First-principles data

Task: estimate the r2SCAN result for an O atom (bonded to 4 In; 3.78 Å from the defect) (the lower in shift of 2 such) at interstitial H (charge -1; as a hydroxyl; nearest metals In at 2.4 Å, In at 2.7 Å, In at 2.7 Å, In at 2.8 Å and Zn at 2.8 Å) in a-In-Zn-O (cation ratio In:Zn = 2:1) (remark: not checked against measurements; a learned potential made the glass; the structure isn't a minimum in HSE06; it may ionize in a larger cell; metals trap two of the electrons, and in HSE06 such forms are almost never as stable as charge +1; without the cell's charged background, about 0.2 eV higher per unit of positive charge; with the core hole its sign may differ).
Answer: initial-state O 1s binding-energy shift (relative to its element's mean in the defect-free film) -0.07 eV and initial-state O 1s binding-energy shift (relative to the same atom without the defect) 0.20 eV

Task: estimate the r2SCAN result for an O atom (bonded to 1 In, 1 Ga and 1 Zn; to 1 In, 1 Ga and 2 Zn without the defect; 2.85 Å from the defect) at an O vacancy with one H 3.7 Å away (charge -1; as H on metal; the missing O was bonded to 1 In, 1 Ga and 2 Zn; the metals nearest to the vacant site are Ga at 1.2 Å, Ga at 1.7 Å, Ga at 2.8 Å, Zn at 3.0 Å and In at 3.3 Å) in amorphous phase of InGaZnO$_{4}$ (3 K/ps quench) (remark: not checked against measurements; a learned potential made the glass; it may ionize in a larger cell; metals trap two of the electrons, and in HSE06 such forms are almost never as stable as charge +1; without the cell's charged background, about 0.2 eV higher per unit of positive charge; with the core hole its sign may differ).
Answer: initial-state O 1s binding-energy shift (relative to its element's mean in the defect-free film) -0.15 eV and initial-state O 1s binding-energy shift (relative to the same atom without the defect) -0.51 eV

Q: What does r2SCAN give for an O atom (bonded to 3 In and 1 Zn; 3.96 Å from the defect) at interstitial H (charge -1; as H on metal; nearest metals Zn at 1.7 Å, In at 1.9 Å, In at 2.2 Å, In at 2.8 Å and In at 3.2 Å) in amorphous In-Ga-Zn-O (In:Ga:Zn = 3:1:2) (remark: not checked against measurements; a learned potential made the glass; usually not the lowest form at this charge; without the cell's charged background, about 0.2 eV higher per unit of positive charge; with the core hole its sign may differ)?
A: The initial-state O 1s binding-energy shift (relative to its element's mean in the defect-free film) is -0.35 eV and the initial-state O 1s binding-energy shift (relative to the same atom without the defect) is 0.02 eV.

Task: estimate the r2SCAN result for an O atom (bonded to 3 Ga; 2.59 Å from the defect) at an O vacancy holding one H (charge -1; as H on metal; the missing O was bonded to 1 In and 2 Ga; nearest metals Ga at 1.7 Å, In at 1.9 Å, Ga at 2.1 Å, Ga at 3.1 Å and Ga at 3.6 Å) in a-In-Ga-O (cation ratio In:Ga = 1:5) (remark: not checked against measurements; a learned potential made the glass; metals trap two of the electrons, and in HSE06 such forms are almost never as stable as charge +1; without the cell's charged background, about 0.2 eV higher per unit of positive charge; with the core hole its sign may differ).
Answer: initial-state O 1s binding-energy shift (relative to its element's mean in the defect-free film) 0.34 eV and initial-state O 1s binding-energy shift (relative to the same atom without the defect) 0.14 eV

Task: estimate the r2SCAN result for an O atom (bonded to 1 In and 2 Ga; 3.41 Å from the defect) at interstitial H (charge -1; as a hydroxyl; nearest metals Zn at 2.3 Å, Zn at 2.4 Å, Ga at 2.6 Å, Zn at 2.8 Å and Ga at 3.1 Å) in amorphous In-Ga-Zn-O (In:Ga:Zn = 1:2:1) (remark: not checked against measurements; a learned potential made the glass; metals trap two of the electrons, and in HSE06 such forms are almost never as stable as charge +1; without the cell's charged background, about 0.2 eV higher per unit of positive charge; with the core hole its sign may differ).
Answer: initial-state O 1s binding-energy shift (relative to its element's mean in the defect-free film) 0.50 eV and initial-state O 1s binding-energy shift (relative to the same atom without the defect) 0.04 eV

Task: estimate the r2SCAN result for an O atom (bonded to 1 In and 2 Ga; 2.64 Å from the defect) at an O vacancy holding one H (charge +1; as H on metal; the missing O was bonded to 1 In, 2 Ga and 1 Zn; nearest metals Ga at 1.8 Å, In at 2.0 Å, Ga at 2.6 Å, Zn at 3.1 Å and Ga at 3.2 Å) in amorphous In-Ga-Zn-O (In:Ga:Zn = 3:2:1) (remark: not checked against measurements; a learned potential made the glass; without the cell's charged background, about 0.2 eV higher per unit of positive charge; with the core hole its sign may differ).
Answer: initial-state O 1s binding-energy shift (relative to its element's mean in the defect-free film) 0.35 eV and initial-state O 1s binding-energy shift (relative to the same atom without the defect) 0.04 eV

Task: estimate the r2SCAN result for an O atom (bonded to 1 In and 2 Ga; to 2 In and 2 Ga without the defect; 3.32 Å from the defect) at interstitial H (charge -1; as a hydroxyl; nearest metals In at 2.4 Å, Ga at 2.4 Å, Ga at 2.5 Å, Ga at 2.8 Å and Ga at 3.1 Å) in a-In-Ga-O (cation ratio In:Ga = 1:1) (remark: not checked against measurements; a learned potential made the glass; it may ionize in a larger cell; metals trap two of the electrons, and in HSE06 such forms are almost never as stable as charge +1; without the cell's charged background, about 0.2 eV higher per unit of positive charge; with the core hole its sign may differ).
Answer: initial-state O 1s binding-energy shift (relative to its element's mean in the defect-free film) 0.12 eV and initial-state O 1s binding-energy shift (relative to the same atom without the defect) -0.54 eV

Q: What does r2SCAN give for an O atom (bonded to 2 In and 2 Zn; to 2 In, 1 Ga and 2 Zn without the defect; 2.84 Å from the defect) at an O vacancy holding one H (charge +1; as H on metal; the missing O was bonded to 2 In and 2 Zn; nearest metals Zn at 1.7 Å, Zn at 1.8 Å, In at 2.5 Å, In at 2.7 Å and Zn at 3.6 Å) in amorphous In-Ga-Zn-O (In:Ga:Zn = 3:1:1) (remark: not checked against measurements; a learned potential made the glass; without the cell's charged background, about 0.2 eV higher per unit of positive charge; with the core hole its sign may differ)?
A: The initial-state O 1s binding-energy shift (relative to its element's mean in the defect-free film) is -0.09 eV and the initial-state O 1s binding-energy shift (relative to the same atom without the defect) is 0.10 eV.

Task: estimate the r2SCAN result for an O atom (bonded to 2 In and 1 Ga; to 3 In and 1 Ga without the defect; 2.20 Å from the defect) at an O vacancy (charge +2; the missing O was bonded to 1 In and 2 Ga; nearest metals Ga at 2.4 Å, In at 2.5 Å, Ga at 2.5 Å, In at 3.1 Å and Ga at 3.6 Å) in a-In-Ga-O (cation ratio In:Ga = 1:2) (remark: not checked against measurements; a learned potential made the glass; includes a lasting rearrangement of the glass; without the cell's charged background, about 0.2 eV higher per unit of positive charge; with the core hole its sign may differ).
Answer: initial-state O 1s binding-energy shift (relative to its element's mean in the defect-free film) 0.13 eV and initial-state O 1s binding-energy shift (relative to the same atom without the defect) 0.10 eV

Q: What does r2SCAN give for an O atom (bonded to 2 In and 2 Zn; 3.14 Å from the defect) at an O vacancy with one H 2.2 Å away (charge -1; as H on metal; the missing O was bonded to 2 In and 1 Zn; the metals nearest to the vacant site are Zn at 1.7 Å, In at 1.7 Å, In at 1.9 Å, Zn at 3.1 Å and Zn at 3.5 Å) in amorphous In-Zn oxide (In:Zn = 1:1) (remark: not checked against measurements; a learned potential made the glass; it may ionize in a larger cell; metals trap two of the electrons, and in HSE06 such forms are almost never as stable as charge +1; without the cell's charged background, about 0.2 eV higher per unit of positive charge; with the core hole its sign may differ)?
A: The initial-state O 1s binding-energy shift (relative to its element's mean in the defect-free film) is -0.32 eV and the initial-state O 1s binding-energy shift (relative to the same atom without the defect) is -0.09 eV.

Q: What does r2SCAN give for an O atom (bonded to 4 Zn; 3.27 Å from the defect) at an O vacancy with one H 2.7 Å away (charge -1; as H on metal; the missing O was bonded to 4 Zn; the metals nearest to the vacant site are Zn at 1.6 Å, Zn at 1.7 Å, Zn at 1.7 Å, Zn at 2.8 Å and Zn at 3.1 Å) in a-In-Zn-O (cation ratio In:Zn = 1:5) (remark: not checked against measurements; a learned potential made the glass; metals trap two of the electrons, and in HSE06 such forms are almost never as stable as charge +1; without the cell's charged background, about 0.2 eV higher per unit of positive charge; with the core hole its sign may differ)?
A: The initial-state O 1s binding-energy shift (relative to its element's mean in the defect-free film) is 0.09 eV and the initial-state O 1s binding-energy shift (relative to the same atom without the defect) is -0.09 eV.

Task: estimate the r2SCAN result for an O atom (bonded to 2 Ga and 2 Zn; 3.69 Å from the defect) at an O vacancy holding one H (charge -1; as H on metal; the missing O was bonded to 1 Ga and 2 Zn; nearest metals Zn at 1.4 Å, Ga at 1.6 Å, Zn at 2.3 Å, Zn at 3.2 Å and Zn at 3.3 Å) in a-Ga-Zn-O (cation ratio Ga:Zn = 1:2) (remark: not checked against measurements; a learned potential made the glass; metals trap two of the electrons, and in HSE06 such forms are almost never as stable as charge +1; without the cell's charged background, about 0.2 eV higher per unit of positive charge; with the core hole its sign may differ).
Answer: initial-state O 1s binding-energy shift (relative to its element's mean in the defect-free film) 0.21 eV and initial-state O 1s binding-energy shift (relative to the same atom without the defect) -0.01 eV

Q: What does r2SCAN give for an O atom (bonded to 2 Ga and 1 Zn; 3.28 Å from the defect) at an O vacancy (charge 0; the missing O was bonded to 3 Ga; nearest metals Ga at 1.4 Å, Ga at 1.6 Å, Ga at 2.6 Å, Ga at 3.3 Å and Ga at 3.3 Å) in a-Ga-Zn-O (cation ratio Ga:Zn = 5:1) (remark: not checked against measurements; a learned potential made the glass; includes a lasting rearrangement of the glass; with the core hole its sign may differ)?
A: The initial-state O 1s binding-energy shift (relative to its element's mean in the defect-free film) is 0.30 eV and the initial-state O 1s binding-energy shift (relative to the same atom without the defect) is -0.28 eV.

Q: What does r2SCAN give for an O atom (bonded to 3 Ga; 3.11 Å from the defect) at interstitial H (charge -1; as a hydroxyl; nearest metals Ga at 2.5 Å, Zn at 2.6 Å, Zn at 2.7 Å, Ga at 2.7 Å and Ga at 3.6 Å) in amorphous Ga-Zn oxide (Ga:Zn = 1:1) (remark: not checked against measurements; a learned potential made the glass; metals trap two of the electrons; includes a lasting rearrangement of the glass; without the cell's charged background, about 0.2 eV higher per unit of positive charge; with the core hole its sign may differ)?
A: The initial-state O 1s binding-energy shift (relative to its element's mean in the defect-free film) is 0.18 eV and the initial-state O 1s binding-energy shift (relative to the same atom without the defect) is 0.04 eV.

Task: estimate the r2SCAN result for an O atom (bonded to 2 Ga and 1 Zn; 2.89 Å from the defect) at an O vacancy with one H 3.8 Å away (charge -1; as H on metal; the missing O was bonded to 3 Ga; the metals nearest to the vacant site are Ga at 1.4 Å, In at 2.1 Å, Zn at 2.4 Å, Ga at 3.3 Å and Ga at 3.4 Å) in amorphous In-Ga-Zn-O (In:Ga:Zn = 1:3:2) (remark: not checked against measurements; a learned potential made the glass; metals trap two of the electrons, and in HSE06 such forms are almost never as stable as charge +1; without the cell's charged background, about 0.2 eV higher per unit of positive charge; with the core hole its sign may differ).
Answer: initial-state O 1s binding-energy shift (relative to its element's mean in the defect-free film) -0.07 eV and initial-state O 1s binding-energy shift (relative to the same atom without the defect) -0.27 eV

Task: estimate the r2SCAN result for an O atom (bonded to 1 In, 1 Ga and 1 Zn; 2.69 Å from the defect) at interstitial H (charge +1; as a hydroxyl; nearest metals Zn at 2.3 Å, Zn at 2.5 Å, Zn at 2.5 Å, Zn at 2.6 Å and Ga at 2.8 Å) in amorphous In-Ga-Zn oxide (In:Ga:Zn = 2:1:3) (remark: not checked against measurements; a learned potential made the glass; without the cell's charged background, about 0.2 eV higher per unit of positive charge; with the core hole its sign may differ).
Answer: initial-state O 1s binding-energy shift (relative to its element's mean in the defect-free film) -0.27 eV and initial-state O 1s binding-energy shift (relative to the same atom without the defect) 0.01 eV

Task: estimate the r2SCAN result for an O atom (bonded to 2 In and 2 Zn; 3.44 Å from the defect) at an O vacancy (charge +2; the missing O was bonded to 1 In and 3 Zn; nearest metals Zn at 1.8 Å, Zn at 2.0 Å, Zn at 2.2 Å, In at 2.4 Å and Ga at 3.5 Å) in amorphous In-Ga-Zn-O (In:Ga:Zn = 1:1:4) (remark: not checked against measurements; a learned potential made the glass; without the cell's charged background, about 0.2 eV higher per unit of positive charge; with the core hole its sign may differ).
Answer: initial-state O 1s binding-energy shift (relative to its element's mean in the defect-free film) -0.27 eV and initial-state O 1s binding-energy shift (relative to the same atom without the defect) -0.12 eV

Q: What does r2SCAN give for an O atom (neighbours Ga at 1.91 Å (which has 4 O), Ga at 1.94 Å (5 O), Ga at 2.04 Å (5 O), In at 2.51 Å (6 O); 2.64 Å from the defect) at an O vacancy holding one H (charge +1; as H on metal; the missing O was bonded to 2 Ga; nearest metals Ga at 1.8 Å, Ga at 2.4 Å, Zn at 2.7 Å, Ga at 2.9 Å and Zn at 3.0 Å) in amorphous In-Ga-Zn-O (In:Ga:Zn = 1:4:1) (remark: not checked against measurements; a learned potential made the glass; without the cell's charged background, about 0.2 eV higher per unit of positive charge; with the core hole its sign may differ)?
A: The initial-state O 1s binding-energy shift (relative to its element's mean in the defect-free film) is 0.91 eV and the initial-state O 1s binding-energy shift (relative to the same atom without the defect) is 0.35 eV.

Q: What does r2SCAN give for an O atom (bonded to 2 In and 2 Zn; 3.53 Å from the defect) at an O vacancy holding two H (charge +2; as one H on metal and a hydroxyl; the missing O was bonded to 3 In; nearest metals In at 2.0 Å, In at 2.1 Å, In at 2.3 Å, Zn at 3.4 Å and In at 3.6 Å) in amorphous In-Zn oxide (In:Zn = 5:1) (remark: not checked against measurements; a learned potential made the glass; without the cell's charged background, about 0.2 eV higher per unit of positive charge; with the core hole its sign may differ)?
A: The initial-state O 1s binding-energy shift (relative to its element's mean in the defect-free film) is -0.02 eV and the initial-state O 1s binding-energy shift (relative to the same atom without the defect) is 0.02 eV.

Q: What does r2SCAN give for an O atom (bonded to 3 In and 1 Ga; 3.46 Å from the defect) at an O vacancy holding two H (charge 0; as two H on metals; the missing O was bonded to 2 Ga and 1 Zn; nearest metals Ga at 1.6 Å, Ga at 2.1 Å, Zn at 2.1 Å, Ga at 3.2 Å and In at 3.5 Å) in amorphous In-Ga-Zn-O (In:Ga:Zn = 10:1:1) (remark: not checked against measurements; a learned potential made the glass; includes a lasting rearrangement of the glass; with the core hole its sign may differ)?
A: The initial-state O 1s binding-energy shift (relative to its element's mean in the defect-free film) is 0.05 eV and the initial-state O 1s binding-energy shift (relative to the same atom without the defect) is -0.01 eV.

Task: estimate the r2SCAN result for an O atom (bonded to 1 In, 1 Ga and 1 Zn; 2.91 Å from the defect) at an O vacancy (charge +2; the missing O was bonded to 1 Ga and 2 Zn; nearest metals Zn at 2.3 Å, Zn at 2.4 Å, Ga at 2.5 Å, Zn at 2.9 Å and Ga at 3.0 Å) in amorphous In-Ga-Zn oxide (In:Ga:Zn = 1:3:6) (remark: not checked against measurements; a learned potential made the glass; without the cell's charged background, about 0.2 eV higher per unit of positive charge; with the core hole its sign may differ).
Answer: initial-state O 1s binding-energy shift (relative to its element's mean in the defect-free film) -0.15 eV and initial-state O 1s binding-energy shift (relative to the same atom without the defect) 0.19 eV

Task: estimate the r2SCAN result for an O atom (bonded to 4 In; to 3 In without the defect; 3.58 Å from the defect) at interstitial H (charge -1; as a hydroxyl; nearest metals In at 2.6 Å, In at 2.6 Å, In at 2.9 Å, In at 3.2 Å and In at 3.5 Å) in a-In-Ga-O (cation ratio In:Ga = 3:1) (remark: not checked against measurements; a learned potential made the glass; metals trap two of the electrons, and in HSE06 such forms are almost never as stable as charge +1; without the cell's charged background, about 0.2 eV higher per unit of positive charge; with the core hole its sign may differ).
Answer: initial-state O 1s binding-energy shift (relative to its element's mean in the defect-free film) 0.34 eV and initial-state O 1s binding-energy shift (relative to the same atom without the defect) 0.96 eV

Task: estimate the r2SCAN result for an O atom (bonded to 4 In; 3.53 Å from the defect) at an O vacancy holding one H (charge -1; as H on metal; the missing O was bonded to 2 In and 1 Ga; nearest metals Ga at 1.9 Å, In at 2.1 Å, In at 2.3 Å, In at 3.2 Å and Ga at 3.3 Å) in amorphous In-Ga oxide (In:Ga = 2:1) (remark: not checked against measurements; a learned potential made the glass; metals trap two of the electrons, and in HSE06 such forms are almost never as stable as charge +1; without the cell's charged background, about 0.2 eV higher per unit of positive charge; with the core hole its sign may differ).
Answer: initial-state O 1s binding-energy shift (relative to its element's mean in the defect-free film) -0.44 eV and initial-state O 1s binding-energy shift (relative to the same atom without the defect) 0.14 eV

Task: estimate the r2SCAN result for an O atom (bonded to 4 In; 3.36 Å from the defect) at an O vacancy (charge +2; the missing O was bonded to 4 In; nearest metals In at 2.4 Å, In at 2.4 Å, In at 2.4 Å, In at 2.5 Å and In at 3.1 Å) in In$_{2}$O$_{3}$ in the amorphous phase (remark: not checked against measurements; a learned potential made the glass; without the cell's charged background, about 0.2 eV higher per unit of positive charge; with the core hole its sign may differ).
Answer: initial-state O 1s binding-energy shift (relative to its element's mean in the defect-free film) 0.00 eV and initial-state O 1s binding-energy shift (relative to the same atom without the defect) 0.01 eV

Q: What does r2SCAN give for an O atom (bonded to 2 Ga and 1 Zn; 3.41 Å from the defect) at interstitial H (charge -1; as a hydroxyl; nearest metals Zn at 2.3 Å, Ga at 2.5 Å, Ga at 3.1 Å, Zn at 3.4 Å and Ga at 3.4 Å) in a-Ga-Zn-O (cation ratio Ga:Zn = 2:1) (remark: not checked against measurements; a learned potential made the glass; metals trap two of the electrons; without the cell's charged background, about 0.2 eV higher per unit of positive charge; with the core hole its sign may differ)?
A: The initial-state O 1s binding-energy shift (relative to its element's mean in the defect-free film) is -0.44 eV and the initial-state O 1s binding-energy shift (relative to the same atom without the defect) is -0.27 eV.

Q: What does r2SCAN give for an O atom (bonded to 1 In, 2 Ga and 1 Zn; 2.82 Å from the defect) at an O vacancy (charge 0; the missing O was bonded to 2 In and 1 Zn; nearest metals In at 1.9 Å, Zn at 2.3 Å, Zn at 2.6 Å, In at 2.7 Å and Zn at 3.2 Å) in amorphous In-Ga-Zn oxide (In:Ga:Zn = 2:1:2) (remark: not checked against measurements; a learned potential made the glass; it may ionize in a larger cell; with the core hole its sign may differ)?
A: The initial-state O 1s binding-energy shift (relative to its element's mean in the defect-free film) is 0.68 eV and the initial-state O 1s binding-energy shift (relative to the same atom without the defect) is 0.13 eV.

Q: What does r2SCAN give for an O atom (bonded to 3 In and 1 Zn; 3.59 Å from the defect) at interstitial H (charge -1; as a hydroxyl; nearest metals In at 2.5 Å, In at 2.5 Å, Zn at 2.5 Å, In at 2.6 Å and In at 2.7 Å) in amorphous In-Ga-Zn-O (In:Ga:Zn = 5:1:3) (remark: not checked against measurements; a learned potential made the glass; it may ionize in a larger cell; metals trap two of the electrons, and in HSE06 such forms are almost never as stable as charge +1; includes a lasting rearrangement of the glass; without the cell's charged background, about 0.2 eV higher per unit of positive charge; with the core hole its sign may differ)?
A: The initial-state O 1s binding-energy shift (relative to its element's mean in the defect-free film) is -0.05 eV and the initial-state O 1s binding-energy shift (relative to the same atom without the defect) is -0.13 eV.

Task: estimate the r2SCAN result for an O atom (bonded to 1 In, 1 Ga and 2 Zn; 3.81 Å from the defect) at interstitial H (charge -1; as a hydroxyl; nearest metals Zn at 2.4 Å, Zn at 2.5 Å, Zn at 2.6 Å, Zn at 2.7 Å and In at 2.8 Å) in amorphous In-Ga-Zn-O (In:Ga:Zn = 1:1:2) (remark: not checked against measurements; a learned potential made the glass; it may ionize in a larger cell; metals trap two of the electrons, and in HSE06 such forms are almost never as stable as charge +1; without the cell's charged background, about 0.2 eV higher per unit of positive charge; with the core hole its sign may differ).
Answer: initial-state O 1s binding-energy shift (relative to its element's mean in the defect-free film) 0.79 eV and initial-state O 1s binding-energy shift (relative to the same atom without the defect) 0.07 eV

Task: estimate the r2SCAN result for an O atom (bonded to 3 In and 1 Ga; 2.91 Å from the defect) at an O vacancy (charge 0; the missing O was bonded to 1 In and 2 Ga; nearest metals In at 1.6 Å, Ga at 1.8 Å, Ga at 2.1 Å, In at 2.9 Å and In at 3.6 Å) in amorphous In-Ga-Zn-O (In:Ga:Zn = 2:3:1) (remark: not checked against measurements; a learned potential made the glass; with the core hole its sign may differ).
Answer: initial-state O 1s binding-energy shift (relative to its element's mean in the defect-free film) -0.17 eV and initial-state O 1s binding-energy shift (relative to the same atom without the defect) -0.18 eV

Q: What does r2SCAN give for an O vacancy (charge +2) in amorphous In-Ga-Zn-O (In:Ga:Zn = 4:1:1) (remark: not checked against measurements; a learned potential made the glass; without the cell's charged background, about 0.2 eV higher per unit of positive charge; with the core hole its sign may differ; some sites include a lasting rearrangement of the glass)?
A: The initial-state O 1s binding-energy shift (averaged over the O within 4 Å of the defect, relative to the same atoms without it, mean over 31 sites) is 0.21 eV, the initial-state O 1s binding-energy shift (averaged over the O within 4 Å of the defect, relative to the same atoms without it, lowest of 31 sites) is -0.04 eV and the initial-state O 1s binding-energy shift (averaged over the O within 4 Å of the defect, relative to the same atoms without it, highest of 31 sites) is 0.52 eV.